DFT results

Cl at the Σ19 (116)[1-10] symmetric tilt grain boundary in bcc Mo, 1.63 solute atoms per nm² by RPBE (remark: the same calculation in r2SCAN missed its lab check) → minimum segregation energy over all sites, relative to the most stable bulk Mo site (negative if bound) -2.79 eV